Computed values

HSE06@PBE run on ZrHf3O8 (#121), +3% (100) biaxial strain finished: calculated lowest direct bandgap = 6.251 eV
r2SCAN run on WTa2CN2 (#6) finished: volume = 11.4 A^3/atom
r2SCAN run on Ta3HfO8 (#12), in the unit cell of HfTi3O8 finished: average distance from each atom to its closest neighbor = 1.970 Å, average nearest-neighbor distance at the 6-coordinate Ta site = 2.000 Å
WC run on NbTaC2 (#123), +0.75% uniaxial deformation along [110] (remark: without LO-TO splitting) finished: highest Γ-point phonon frequency = 626 cm-1
PET-OMat-S (machine-learned potential) run on NiCo2Ti3Si3 (#38) finished: volume = 13.0 A^3/atom
r2SCAN run on Ti2ZrBa3O9 (#25), under 4 GPa pressure finished: volume = 13.3 A^3/atom
PBE run on NaLuTi2O6 (Amm2), at 7.5 GPa finished: cell parameter a = 7.636 Å, lattice parameter b = 5.361 Å, cell parameter along the c axis = 5.480 Å, ρ = 5.770 g/cc, average distance from each atom to its closest neighbor = 1.962 Å, minimum first-shell coordination distance d_min of Na = 2.495 Å
optB86b-vdW run on YHF (#216), under 12 GPa pressure finished: calculated VBM–CBM gap = 0.00 eV